formula & space group & case & theory & remark & result \\
\hline
ordered In0.875Ga0.125As0.875Sb0.125 & Cm & neutral Ga self-interstitial, pure-element reservoirs, 32-atom supercell & BEEF-vdW & doubtful: it includes the strain energy of another functional's geometry & formation energy 2.09 eV \\
Pd2Te3 & R-3c & (10-11) surface, 5.8 Å film & r2SCAN & - & work function Φ 4.92 eV \\
Ba2IrO4 & I4/mmm & (001) facet, t_film = 6.6 Å & r2SCAN & - & DOS near E_F (about ±0.2 eV) 0.523 states/eV per atom \\
InSn3 & I4/mmm & Ag dopant on an In site, 1-in-9 replacement & PBEsol & - & substitution energy 0.31 eV \\
AgAl2LiSe4 & I-4 & - & vdW-DF-cx & - & C33 56.39 GPa; C44 22.10 GPa; Poisson's ratio (Hill) 0.352; polycrystalline P-wave velocity 4.032 km/s; shear sound speed (polycrystalline) 1.925 km/s; θ_D from the mean sound velocity 222.9 K \\
F6RbRu & R-3m & (11-20) facet, t_film = 11.7 Å & r²SCAN+D3(BJ)-ATM & - & IP 8.30 eV \\
AuCu2GaS4 & I-42m & neutral S self-interstitial, pure-element reservoirs, 32-atom supercell & MACE-MPA-0 (machine-learned potential) & - & formation energy 1.15 eV \\
B4Fe3 & Immm & (010) facet, t_film = 4.4 Å & r2SCAN & doubtful: it includes the strain energy of another functional's geometry & E_surf 2.75 J/m2 \\
ordered In0.25Al0.75P0.25As0.75 & R3m & (11-20) facet, t_film = 4.1 Å & HSE06 & - & calculated band gap 2.63 eV \\
AlO3Sn & P-31m & (10-11) facet, t_film = 10.8 Å & PBEsol & - & calculated smallest direct gap 1.229 eV \\
ordered Sr0.8Ca0.2Te & I4/mmm & (110) facet, t_film = 13.1 Å & N12 & - & IP 4.21 eV \\
ordered Mg0.5Hg0.25Zn0.25S & I-42m & - & PET-OMat-S+D3(BJ) (machine-learned potential) & - & Hill-averaged shear modulus G_H 19.93 GPa; isotropic Young's modulus in the Voigt–Reuss–Hill (VRH) scheme 53.99 GPa; C11 79.01 GPa; C12 55.51 GPa; C13 53.92 GPa; C33 73.68 GPa \\